First-principles data

Task: estimate the r2SCAN with half a core hole result for an O atom (neighbours Zn at 2.08 Å (which has 5 O), In at 2.15 Å (6 O), In at 2.20 Å (5 O), In at 2.40 Å (5 O), In at 2.42 Å (6 O)) in amorphous In-Zn oxide (In:Zn = 2:1) (defect-free, quenched sample 5, 1 eV broadening, energy scale calibrated to ZnO's measured peak) (remark: not checked against measurements; a learned potential made the glass).
Answer: O K-edge absorption intensity at the top of peak 1 of 2 (as a cross section) 0.97 Mb and O K-edge XAS intensity at the top of peak 2 of 2 (as a cross section) 1.01 Mb